{"formula": "(101) face of alpha-cristobalite SiO2 carrying 4.9 hydroxyls per square nanometre as single silanols", "case": "C atom (in C4H11HfO3; bonded to 2 H, O and C; one of 2 alike) of the adsorbed product of the step O-Hf(OEt)3* + H2O → O-Hf(OH)(OEt)2* + EtOH (earlier: Hf(OEt)4 monomer binds at O-H and loses OEt as EtOH), θ = 0.61 nm⁻²", "xc": "PBEsol ΔSCF on r2SCAN+rVV10 geometries", "remark": "not checked against measurements; the product may have lower forms", "core-level C 1s binding-energy shift (relative to C bonded to 2 H, O and C in gaseous Hf(OEt)4) [eV]": -0.12}